Computed values

Al3 As3 Ga4 N4 [Imm2, No. 44] by MACE-MPA-0 (machine-learned potential) (remark: doubtful: it relaxed to a cell whose proportions differ from the given one's by over 8%) -> elastic Debye temperature 371.6 K
C1 Ge4 Si4 Sn1 [Cm, No. 8], +2.25% biaxial strain parallel to (100) by HSE06 hybrid DFT -> volume 21 Å³ per atom
S1 Sb4 Se3 Te2 [R3m, No. 160], -1% biaxial strain parallel to (0001) by TASK -> theoretical smallest direct gap 0.810 eV
hexagonal URe2 by PBEsol+SOC -> theoretical band gap 0.0 eV
Pb1 Ta5 [Cmmm, No. 65] by GGA-PBEsol -> volume 18 Å³ per atom
Ir1 Ni7 [Fm-3m, No. 225] by r2SCAN meta-GGA (remark: doubtful) -> formation energy 0.0 eV per atom
Pt1 Ta1 [Pm-3m, No. 221] by RPA@PBEsol (remark: doubtful: it includes the strain energy of another functional's geometry) -> formation energy -0.3 eV per atom
beta-GaS [P63/mmc, No. 194] by r2SCAN+D4 -> hole mass (harmonic mean over directions) 0.542 m_e
Cd1 S2 Zn1 [Pna21, No. 33] by HSE06 hybrid DFT -> formation energy -0.8 eV per atom
NaAu3ZrTe4 [Imm2] by WC (remark: doubtful: it includes the strain energy of another functional's geometry) -> formation energy -0.4 eV per atom
O6 Pd1 Ta2 [Cmmm, No. 65] by WC -> density of states within about 0.4 eV of the Fermi level 0.400 states/eV per atom
Ag1 B1 Ge1 S4 [I-4, No. 82] by HSE06 hybrid DFT -> formation energy -0.4 eV per atom
Co3Si [P63/mmc], +3% uniaxial strain along [1-100] by v2-sregTM -> density of states within about 0.2 eV of the Fermi level 1.002 states/eV per atom
Ge3Se4 [C2/m], -0.8% biaxial strain in the (010) plane by GGA-PBEsol -> density of states within about 0.2 eV of the Fermi level 0.346 states/eV per atom, energy relative to the unstrained cell 1.067 meV/atom, mean in-plane stress, positive in tension -0.758 GPa
In4 P4 Se1 Zn1 [R3m, No. 160], (0001)-plane biaxial strain: +2.4%, cell clamped out of plane by DFT-LDA (remark: doubtful: the gap is so narrow that the bands may be inverted) -> electron effective mass 0.03 electron masses
Ti5Mo [P6/mmm] by RPA@r2SCAN -> formation energy 0.1 eV per atom